| crystal | space group | case | theory | result |
|---|---|---|---|---|
| Ga3P2As | P3m1 | (11-20) surface, 5.8 Å film | PBEsol | valence band maximum below the vacuum level 5.26 eV |
| ordered Cd₀.₇₅Hg₀.₂₅Te | #8 | - | PBEsol | ΔE_f -0.31 eV/atom |
| GaAl3PAs3 | Cm | (010) surface, 10.0 Å film | r2SCAN | valence band maximum below the vacuum level 5.60 eV |
| indium monosulfide | #187 | 2D form, thickness 1 layer | MACE-MPA-0+D3(BJ) (machine-learned potential) | cleavage energy 0.31 J m⁻² |